Computed values

At the PBE level, a (11-20)-oriented surface of CuPt-ordered GaAlAs2 (space group R3m) (10.1 Å slab) (remark: doubtful: it includes the strain energy of another functional's geometry) shows a specific surface energy of 0.64 J m-2.
According to PET-MAD-S 1.6 (machine-learned potential), a (11-20)-oriented surface of hexagonal close-packed Lu (6.9 Å slab) has a specific surface energy of 1.26 J m-2.
According to PBE, a (100)-oriented surface of Bi2O2Se (space group I4/mmm) (3.9 Å slab) has a specific surface energy of 0.30 J m-2.
According to PBE, a (11-20)-oriented surface of gray As (13.3 Å slab) has a specific surface energy of 0.66 J m-2.
At the PET-OMat-S (machine-learned potential) level, a (010)-oriented surface of CoNiSi (space group Pnma) (3.6 Å slab) shows a specific surface energy of 2.04 J m-2.
At the LDA level, a (001)-oriented surface of NbH (space group I4/mmm) (5.9 Å slab) (remark: doubtful: it includes the strain energy of another functional's geometry) shows a specific surface energy of 2.93 J m-2.
At the PW91 level, a (11-20)-oriented surface of In2PSb (space group R3m) (8.8 Å slab) shows a specific surface energy of 0.39 J m-2.
At the r²SCAN level, a (11-20)-oriented surface of 2H-GaSb (8.5 Å slab) shows a specific surface energy of 0.48 J m-2.